Computed values

crystal & system & theory & remark & result \\
\hline
the reaction Rh(EtCp)* → Rh* + (EtCp)* on Rh(111) & - & harmonic transition-state theory on r2SCAN+rVV10//rev-vdW-DF2 & the same calculation in rev-vdW-DF2 missed its lab check on barriers; DFT didn't follow the whole path; the slab's lower magnetic state isn't used & log10 of the forward rate coefficient in s⁻¹ at 200 °C 2.7; log10 of the forward rate coefficient in s⁻¹ at 300 °C 4.4; log10 of the forward rate coefficient in s⁻¹ at 400 °C 5.6; log10 of the reverse rate coefficient in s⁻¹ per surface site at 300 °C, for unit coverages of the reacting species 5.6 \\
surface reaction CHCHC(C)O_ads → CCHC(C)O_ads + H_ads on single-crystal Ru(10-15) & - & harmonic transition-state theory on r2SCAN+rVV10//rev-vdW-DF2 & the same calculation in rev-vdW-DF2 missed its lab check on barriers & log10 of the forward rate coefficient in s⁻¹ at 200 °C 10.7; log10 of the forward rate coefficient in s⁻¹ at 300 °C 11.2; log10 of the forward rate coefficient in s⁻¹ at 400 °C 11.5; log10 of the reverse rate coefficient in s⁻¹ per surface site at 300 °C, for unit coverages of the reacting species 6.5 \\
the reaction SiF* → F* + Si* on Mo(321) & - & harmonic transition-state theory on r2SCAN+rVV10//rev-vdW-DF2 & the same calculation in rev-vdW-DF2 missed its lab check on barriers & log10 of the forward rate coefficient in s⁻¹ at 200 °C 7.2; log10 of the forward rate coefficient in s⁻¹ at 300 °C 8.2; log10 of the forward rate coefficient in s⁻¹ at 400 °C 8.8; log10 of the reverse rate coefficient in s⁻¹ per surface site at 300 °C, for unit coverages of the reacting species 1.1 \\
the reaction Ir(acac)(CO)2* + O* → Ir(CO)2* + CH3C(O)2CHC(CH3)O* on Ir(211) & acac: acetylacetonate & harmonic transition-state theory on RPBE//rev-vdW-DF2 & the saddle is only one stage's, and another may be higher; DFT didn't follow the whole path; the saddle is mainly another motion than the bond's breaking & log10(kf/s⁻¹) at 200 °C, per site at unit coverages -14.7; log10(kf/s⁻¹) at 300 °C, per site at unit coverages -10.2; log10(kf/s⁻¹) at 400 °C, per site at unit coverages -7.0; log10 of the reverse rate coefficient in s⁻¹ per surface site at 300 °C, for unit coverages of the reacting species -5.1 \\